Simulation summary

[r2SCAN] PbBiO2F (space group P21/m), +1.5% strain along [001], no Poisson relaxation: calculated electronic band gap = 2.7 eV
[HISS] Ga6Sb3SeS2 (space group C2/m): calculated electronic band gap = 0.0 eV
[WC] NaBiTe2 (space group R3m), at the lattice parameters of InBiTe2: calculated electronic band gap = 0.9 eV
[HSE06] NaCl-type strontium monoxide, +2.25% strain along [001], no Poisson relaxation: calculated electronic band gap = 4.7 eV; vs experimental value: unstrained SrO (Fm-3m): band gap = 5.7 eV